First-principles data

Calculations on a W-on-Bi substitution in Cu2InBi2Se2O4 (#139) (1 in 8) with rVV10 yield a density of states N(E) averaged over approximately EF ± 0.4 eV of 0.185 states/eV per atom.
With MS-PBEl, we obtain for a Sb-on-Se substitution (site 3 of 4) in Ta3RuSe8 (#8) (1 in 16) (remark: doubtful: the cells may differ in a second way, such as a distortion that only some of them made, so their differences needn't come from the stated change) a density of states N(E) averaged over approximately EF ± 0.4 eV of 0.405 states/eV per atom.
With DFT-PBEsol, we obtain for LaYCu2 (P4/mmm) a density of states N(E) averaged over approximately EF ± 0.4 eV of 0.872 states/eV per atom.
Calculations on Ta2MoGe2Si4 (#5) with DFT-r2SCAN yield a density of states N(E) averaged over approximately EF ± 0.4 eV of 0.295 states/eV per atom.
With vdW-DF-cx, we obtain for a Ta-on-Ti substitution in Ti2Rh (#139) (1 in 18) a density of states N(E) averaged over approximately EF ± 0.4 eV of 0.638 states/eV per atom.
Calculations on NiAs-type SnCu with mBEEF yield a density of states N(E) averaged over approximately EF ± 0.4 eV of 0.305 states/eV per atom.
Calculations on a Hg-on-Ga substitution in Ca3Pt4Ga4 (#121) (1 in 12) with DFT-HSE06 yield a density of states N(E) averaged over approximately EF ± 0.4 eV of 0.294 states/eV per atom.
With HISS, we obtain for a Li-on-Cu substitution in Zr4CuAs (#124) (1 in 4) a density of states N(E) averaged over approximately EF ± 0.4 eV of 0.648 states/eV per atom.
Calculations on a Mn-on-Cu substitution in La2Pd2Cu (#12) (1 in 6) with DFT-r2SCAN yield a density of states N(E) averaged over approximately EF ± 0.4 eV of 0.729 states/eV per atom, a spin polarization ratio near the Fermi energy of -1.66 %, a total magnetic moment per cell of 4.009 μB and a largest local spin magnetic moment μ_spin of 4.246 μB.
Calculations on Ti3AlO (#63) with DFT-r2SCAN yield a density of states N(E) averaged over approximately EF ± 0.4 eV of 0.592 states/eV per atom.
With DFT-PBEsol, we obtain for In4Ga3As2Sb5 (#1) a density of states N(E) averaged over approximately EF ± 0.4 eV of 0.515 states/eV per atom.
Calculations on a neutral N vacancy (next to 1 Hf and 5 Ti) in HfTi4C2N3 (C2/m) (30-atom cell) with HISS yield a density of states N(E) averaged over approximately EF ± 0.4 eV of 0.245 states/eV per atom.
Calculations on A15 Nb3Te with DFT (LDA) yield a density of states N(E) averaged over approximately EF ± 0.4 eV of 0.525 states/eV per atom.
Calculations on a neutral vacancy on the Cu sublattice (site 1 of 4) in PtPd2Cu9 (#123) (48-atom cell) with DFT-r2SCAN yield a density of states N(E) averaged over approximately EF ± 0.4 eV of 0.399 states/eV per atom.
With rev-vdW-DF2, we obtain for an Ir-on-W substitution in WB (tungsten monoboride) (#15) (1 in 14) a density of states N(E) averaged over approximately EF ± 0.4 eV of 0.389 states/eV per atom.
With DFT-r2SCAN, we obtain for a neutral O self-interstitial in Sr3Ta4O12 (#204) (38-atom cell) a density of states N(E) averaged over approximately EF ± 0.4 eV of 0.122 states/eV per atom.
Calculations on Ir4PtCu (#38) with DFT-HSE06 yield a density of states N(E) averaged over approximately EF ± 0.4 eV of 0.801 states/eV per atom.
With DFT-PBEsol, we obtain for RePtFe2 (#12) (remark: not the ground state) a density of states N(E) averaged over approximately EF ± 0.4 eV of 1.130 states/eV per atom, a spin polarization ratio near the Fermi energy of 5.61 %, a largest local spin magnetic moment μ_spin of 0.934 μB and a mixing energy relative to ReFe and PtFe in the Pmma structure of 85.19 meV/atom.
With optB86b-vdW, we obtain for Ni4Ag3In3 (#164) a density of states N(E) averaged over approximately EF ± 0.4 eV of 0.578 states/eV per atom.
With DFT-PBEsol, we obtain for a neutral Fe-on-Pt antisite in Fe4RhPt (F-43m) (24-atom cell) a density of states N(E) averaged over approximately EF ± 0.4 eV of 1.179 states/eV per atom, a spin polarization ratio near the Fermi energy of 20.26 %, a total magnetic moment per cell of 40.06 μB and a largest local spin magnetic moment μ_spin of 2.934 μB.
Calculations on Bi substituting for Si (4-fold site) in Sr2Pd4ZnSi3 (P-4m2) (1 in 12) with HISS yield a density of states N(E) averaged over approximately EF ± 0.4 eV of 0.351 states/eV per atom.
With DFT (LDA), we obtain for an Al-on-Co substitution in Zr2CoNi (#11) (12.5% Al) a density of states N(E) averaged over approximately EF ± 0.4 eV of 0.811 states/eV per atom.
With DFT-PBEsol, we obtain for Ag8Al (#139) a density of states N(E) averaged over approximately EF ± 0.4 eV of 0.281 states/eV per atom.
With DFT-HSE06, we obtain for La4GeTe3 (#65) a density of states N(E) averaged over approximately EF ± 0.4 eV of 0.361 states/eV per atom.